First-principles data

compound	symmetry	system	functional	remark	result
orthorhombic As₂CdMg₂	Fdd2, orthorhombic	carriers: both	DFT-HSE06	-	min[E_VB1(k) − E_VB2(k)] for the top two valence bands near the VBM (HSE06) 0.09 eV; HSE06 DOS effective mass m*d (electron or hole, whichever is larger) 0.58 m0
rhombohedral Ga₂HfMnNi₄ (011̄5)	R3̄m, rhombohedral	-	DFT-r2SCAN	-	γ_surf 1.9 J m-2
monoclinic O₁₂Pb₄TiZr₃	Pm, monoclinic	-	r²SCANh	without LO-TO splitting	highest-frequency Γ mode without LO–TO splitting 785 cm⁻¹
Ti7O8N3	C2/m	-	DFT-PBEsol	-	magnetic moment per atom 0.0 μ_B/atom
orthorhombic CoFe₂S₄	Imma, orthorhombic	double counting: fixed, bands: r2scan, kelvin: 600, wavelength: 5000	r²SCAN+DMFT at 600 K with no U on the anions and a fixed double counting, paramagnetic, from the conductivity under 0.5 eV	-	ħω_p (DMFT, σ(ω) integrated from 0 to 0.5 eV) 3.23 eV
Ag3PbGe2Si2P6	Fmm2	-	Meep, on r²SCAN with the gap of HSE06	-	extinction ratio of the wire grid at 365 nm 65.3 dB; WGP transmittance at 365 nm 58 %
tetragonal Mg₄PdRh	I422, tetragonal	-	DFT-r2SCAN	-	magnetic moment per atom 0.0 μ_B/atom
NaNbO3	R3c	-	DFT-r2SCAN	without LO-TO splitting	highest-frequency Γ mode without LO–TO splitting 916 cm⁻¹
hexagonal CaO₂Zr	P6₃/mmc, hexagonal	-	DFT-HSE06	-	theoretical smallest direct band-gap energy Eg,dir 1.36 eV
tetragonal AgAlGeTe₄	I4̄, tetragonal	temperature: 600, bands: hse06, carriers: holes, doping: 19	r²SCAN's bands fitted to HSE06's (with spin-orbit coupling)	-	band gap used in the calculation (HSE06 with spin-orbit coupling) 0.71 eV
trigonal Mg₂O₃V	P3̄m1, trigonal	temperature: 300	Boltzmann equation in r²SCAN+U	without scattering by spins	average lattice thermal conductivity at room temperature (r2SCAN+U) 29.5 W m⁻¹ K⁻¹; smallest principal value of the lattice thermal conductivity tensor at room temperature from the Boltzmann transport equation with r²SCAN+U 24.67 W m⁻¹ K⁻¹; lattice thermal conductivity anisotropy κ_max/κ_min at room temperature (r2SCAN+U, BTE) 1.30
orthorhombic Ge₂MoV₅	Amm2, orthorhombic	-	DFT-r2SCAN	-	formation energy -0.3 eV atom⁻¹
orthorhombic C₃N₂NbTi₄ (150)	Immm, orthorhombic	-	DFT-r2SCAN	-	electron work function 3.4 eV
monoclinic ordered In₀.₅Al₁.₅Te₃	Pm, monoclinic	gap: HSE06, wavelength: 589, thickness: 500	an independent-particle absorption spectrum (r²SCAN, shifted to HSE06's gap)	-	theoretical energy of the absorption threshold above the fundamental gap 0.30 eV; index of refraction n for 589 nm light 3.02; birefringence at 589 nm 0.252
Pb2Hf7O16	R-3	temperature: 300	DFT-r2SCAN	-	largest principal value of the lattice thermal conductivity tensor at room temperature calculated with the r²SCAN functional 2.48 W m⁻¹ K⁻¹; isotopically pure average lattice thermal conductivity at room temperature (r2SCAN, BTE) 2.32 W m⁻¹ K⁻¹; four-phonon scattering fraction for heat-carrying modes at room temperature from the Boltzmann transport equation with r2SCAN 10.6 %; cutoff MFP giving half of the total lattice thermal conductivity at room temperature by the BTE with the r2SCAN meta-GGA 19.8 nm; κph,a (300 K, r2SCAN BTE) 2.24 W m⁻¹ K⁻¹; phonon thermal conductivity along b at room temperature from r²SCAN Boltzmann transport calculations 2.24 W m⁻¹ K⁻¹
CdZnInSn2P5	C222	temperature: 300	Boltzmann equation in PET-MAD, on a structure that the potential relaxed and DFT didn't	-	directionally averaged lattice contribution to the thermal conductivity at room temperature (MLFF + BTE) 17.57 W m⁻¹ K⁻¹; isotropic average of κl at room temperature in the absence of isotopic disorder (MLFF-based Boltzmann transport calculation) 19.24 W m⁻¹ K⁻¹; mean relative phonon linewidth at room temperature (BTE, machine-learning potential) 0.42 %; four-phonon scattering fraction for heat-carrying phonons at room temperature (BTE, MLIP) 17.0 %; Λ at κ_cum/κL = 0.5 (MLP-based phonon BTE, 300 K) 279.0 nm